HSE06 run on β-Ga2O3 (C2/m), Li on Ga's site next to N on O's site finished: E_b (positive = bound) for E_F at midgap = 0.92 eV, E_b (positive = bound) for E_F at the CBM = -1.57 eV, E_b (positive = bound) for neutral defects = 1.96 eV
r²SCAN run on NiAs-type chromium antimonide, (101̄0) surface plane, Sb-terminated, with 2 Cr beneath finished: tensile surface stress τ averaged over in-plane directions = -0.2 N/m
HSE06 run on Zn₄P₆N₁₂S (#217), (110) surface plane, terminated by half a plane of P, with 2 N beneath, from the bulk band edges finished: ionisation energy = 7.85 eV
r²SCAN with HSE06 band edges run on BaCu₂Se₂ (barium copper selenide) (#62), native copper interstitial finished: (+1/0) charge transition level above the VBM = 1.58 eV, (+1/0) charge transition level below the CBM = 0.11 eV